α-cristobalite SiO2(101) with 4.9 single silanols per nm², reaction BuSH → SBu* + H* (by S-H scission, opening one of the surface's Si-O bonds; BuSH = butanethiol), 1.63 nm² cell, gas at 10 Pa / transition-state theory on optB88-vdW//r²SCAN+rVV10 (remark: r2SCAN+rVV10 missed its lab check on sticking probabilities; the product can fall back, so it assumes a further step that takes 1 s; with estimated vibrations) / log10 of the site-normalised net rate (s⁻¹) at 150 °C, parallel reactions not considered -25.5 / log10 of the site-normalised net rate (s⁻¹) at 250 °C, parallel reactions not considered -23.5 / log10 of the site-normalised net rate (s⁻¹) at 350 °C, parallel reactions not considered -22.1 / log10 of the site-normalised net rate (s⁻¹) at 450 °C, parallel reactions not considered -21.1